Simulation summary

- PbInNpBr6 [P-31c]: r2SCAN+rVV10 formation energy from the elements -1.32 eV per atom
- ordered Mg0.5Zn2.5Pd2 [P4/mmm]: r²SCAN formation energy from the elements -0.48 eV per atom
- Mo3B2 [P4/mbm]: r²SCAN formation energy from the elements -0.40 eV per atom
- YAg3S3 [R-3]: r²SCAN formation energy from the elements -0.92 eV per atom
- Cs3Ca2PuCl9 [P-3m1]: r2SCAN+U formation energy from the elements -2.50 eV per atom
- C6H14CuN2O5 [C2/c]: r2SCAN+rVV10 formation energy from the elements -0.55 eV per atom
- Ba2Pd2Al [C2/c]: r²SCAN formation energy from the elements -0.61 eV per atom
- Ag4Zn2Ga5 [C2/m]: r²SCAN formation energy from the elements 0.04 eV per atom